{"compound": "marcasite CoS2", "method": "DFT (r2SCAN)", "states at the Fermi level per eV per atom of its element (Co 3d)": 0.48, "states at the Fermi level per eV per atom of its element (S 3p)": 0.22}
{"compound": "Ca2RhGa", "space_group": "#11", "method": "DFT (r2SCAN)", "states at the Fermi level per eV per atom of its element (Ca 3d)": 0.29, "states at the Fermi level per eV per atom of its element (Rh 4d)": 0.41, "states at the Fermi level per eV per atom of its element (Ga 4s)": 0.032, "states at the Fermi level per eV per atom of its element (Ga 4p)": 0.66}